## amorphous InGaZnO4, Zn atom (bonded to 4 O; 3.95 Å from the defect) at interstitial H (charge +1; as a hydroxyl; nearest metals Ga at 2.4 Å, Ga at 2.5 Å, In at 2.5 Å, In at 2.6 Å and Zn at 3.3 Å)
LAK on r²SCAN geometries results
remark: such values missed their lab check; a learned potential made the glass
nuclear quadrupole coupling constant C_Q of ⁶⁷Zn: -13.0 MHz

## amorphous In-Ga-Zn oxide (In:Ga:Zn = 3:1:2), Zn atom (bonded to 4 O; 4.00 Å from the defect) at an O vacancy holding one H (charge +1; as H on metal; the missing O was bonded to 1 In, 1 Ga and 2 Zn; nearest metals Zn at 2.0 Å, Zn at 2.0 Å, In at 2.5 Å, Ga at 2.9 Å and Ga at 3.2 Å)
LAK on r²SCAN geometries results
remark: such values missed their lab check; a learned potential made the glass
nuclear quadrupole coupling constant C_Q of ⁶⁷Zn: 30.5 MHz

## a-InZnO (In:Zn = 1:3), Zn atom (bonded to 4 O at 1.93 to 2.04 Å) (the higher in coupling of 2 such), pristine, quenched model 4
r2SCAN meta-GGA results
remark: such values missed their lab check; a learned potential made the glass
nuclear quadrupole coupling constant C_Q of ⁶⁷Zn: 22.4 MHz
EFG tensor asymmetry: 0.77

## amorphous oxide with a metal composition of In:Ga:Zn = 1:2:1, Zn atom (bonded to 3 O; to 4 O without the defect; 2.08 Å from the defect) at an O vacancy holding one H (charge +1; as H on metal; the missing O was bonded to 1 Ga and 3 Zn; nearest metals Zn at 1.7 Å, Zn at 1.9 Å, Zn at 2.1 Å, Ga at 2.7 Å and In at 3.5 Å)
HSE06 on r²SCAN geometries results
remark: such values missed their lab check; a learned potential made the glass; the sign means little, as η is near 1
nuclear quadrupole coupling constant C_Q of ⁶⁷Zn: -41.2 MHz

## amorphous oxide with a metal composition of In:Ga:Zn = 1:1:4, Zn atom (neighbours O at 1.88, 1.89 and 1.93 Å; nearest metal Ga at 2.77 Å; 2.05 Å from the defect) at an O vacancy (charge +2; the missing O was bonded to 1 In and 3 Zn; nearest metals Zn at 1.9 Å, Zn at 2.1 Å, In at 2.2 Å, Zn at 2.5 Å and Zn at 3.6 Å)
r2SCAN meta-GGA results
remark: such values missed their lab check; a learned potential made the glass
nuclear quadrupole coupling constant C_Q of ⁶⁷Zn: 51.8 MHz
EFG tensor asymmetry: 0.19

## a-GaZnO (Ga:Zn = 1:5), Zn atom (bonded to 3 O and 1 H; to 4 O without the defect; 1.84 Å from the defect) at an O vacancy holding one H (charge -1; as H on metal; the missing O was bonded to 4 Zn; nearest metals Zn at 1.8 Å, Zn at 1.8 Å, Zn at 2.2 Å, Zn at 2.7 Å and Zn at 3.3 Å)
LAK on r²SCAN geometries results
remark: such values missed their lab check; a learned potential made the glass; metals trap two of the electrons, and in HSE06 such forms are almost never as stable as charge +1
nuclear quadrupole coupling constant C_Q of ⁶⁷Zn: 16.6 MHz

## amorphous oxide with a metal composition of In:Ga:Zn = 1:3:6, Zn atom (bonded to 5 O; 2.42 Å from the defect) at interstitial H (charge +1; as a hydroxyl; nearest metals Zn at 2.4 Å, Zn at 2.5 Å, Zn at 2.7 Å, Ga at 2.9 Å and In at 2.9 Å)
r2SCAN meta-GGA results
remark: such values missed their lab check; a learned potential made the glass
nuclear quadrupole coupling constant C_Q of ⁶⁷Zn: -21.6 MHz
EFG tensor asymmetry: 0.29

## a-InZnO (In:Zn = 1:5), Zn atom (bonded to 4 O at 1.97 to 2.09 Å), pristine, quenched model 2
LAK on r²SCAN geometries results
remark: such values missed their lab check; a learned potential made the glass
nuclear quadrupole coupling constant C_Q of ⁶⁷Zn: 21.7 MHz

## a-InZnO (In:Zn = 1:1), Zn atom (bonded to 5 O; 3.79 Å from the defect) at an O vacancy holding two H (charge +2; as one H on metal and a hydroxyl; the missing O was bonded to 3 In and 1 Zn; nearest metals Zn at 1.9 Å, In at 2.2 Å, In at 2.2 Å, In at 2.7 Å and Zn at 3.3 Å)
LAK on r²SCAN geometries results
remark: such values missed their lab check; a learned potential made the glass; the structure isn't a minimum in HSE06
nuclear quadrupole coupling constant C_Q of ⁶⁷Zn: -16.9 MHz

## amorphous oxide with a metal composition of In:Ga:Zn = 1:3:2, Zn atom (bonded to 5 O; to 4 O without the defect; 2.76 Å from the defect) at interstitial H (charge -1; as a hydroxyl; nearest metals Zn at 2.4 Å, Zn at 2.5 Å, Ga at 2.5 Å, Zn at 2.8 Å and In at 3.1 Å)
LAK on r²SCAN geometries results
remark: such values missed their lab check; a learned potential made the glass; metals trap two of the electrons, and in HSE06 such forms are almost never as stable as charge +1; includes a lasting rearrangement of the glass; the sign means little, as η is near 1
nuclear quadrupole coupling constant C_Q of ⁶⁷Zn: 20.5 MHz

## amorphous oxide with a metal composition of In:Ga:Zn = 2:1:1, Zn atom (bonded to 4 O; 2.45 Å from the defect) at an O vacancy (charge +2; the missing O was bonded to 3 In and 1 Zn; nearest metals In at 2.4 Å, Zn at 2.5 Å, In at 2.6 Å, In at 2.6 Å and In at 3.4 Å)
HSE06 on r²SCAN geometries results
remark: such values missed their lab check; a learned potential made the glass
nuclear quadrupole coupling constant C_Q of ⁶⁷Zn: 21.2 MHz

## a-InZnO (In:Zn = 1:2), Zn atom (bonded to 4 O; 3.57 Å from the defect) at an O vacancy holding one H (charge +1; as H on metal; the missing O was bonded to 1 In and 3 Zn; nearest metals Zn at 1.6 Å, Zn at 2.3 Å, In at 2.3 Å, Zn at 2.9 Å and Zn at 3.6 Å)
LAK on r²SCAN geometries results
remark: such values missed their lab check; a learned potential made the glass; includes a lasting rearrangement of the glass
nuclear quadrupole coupling constant C_Q of ⁶⁷Zn: 24.2 MHz

## amorphous oxide with a metal composition of In:Ga:Zn = 1:1:2, Zn atom (bonded to 4 O; 3.78 Å from the defect) at interstitial H (charge -1; as H on metal; nearest metals Zn at 1.7 Å, Zn at 1.8 Å, Ga at 2.2 Å, Zn at 2.9 Å and Zn at 3.1 Å)
r2SCAN meta-GGA results
remark: such values missed their lab check; a learned potential made the glass; usually not the lowest form at this charge; includes a lasting rearrangement of the glass
nuclear quadrupole coupling constant C_Q of ⁶⁷Zn: -19.9 MHz
EFG tensor asymmetry: 0.14

## a-GaZnO (Ga:Zn = 1:2), Zn atom (bonded to 4 O; 2.98 Å from the defect) at an O vacancy (charge 0; the missing O was bonded to 4 Zn; nearest metals Zn at 1.5 Å, Zn at 1.5 Å, Zn at 1.8 Å, Ga at 2.9 Å and Zn at 3.0 Å)
LAK on r²SCAN geometries results
remark: such values missed their lab check; a learned potential made the glass
nuclear quadrupole coupling constant C_Q of ⁶⁷Zn: 23.3 MHz

## a-GaZnO (Ga:Zn = 2:1), Zn atom (bonded to 4 O; 3.95 Å from the defect) at interstitial H (charge -1; as H on metal; nearest metals Zn at 1.6 Å, Zn at 1.7 Å, Zn at 2.4 Å, Zn at 2.8 Å and Ga at 3.5 Å)
LAK on r²SCAN geometries results
remark: such values missed their lab check; a learned potential made the glass; usually not the lowest form at this charge; includes a lasting rearrangement of the glass
nuclear quadrupole coupling constant C_Q of ⁶⁷Zn: 27.2 MHz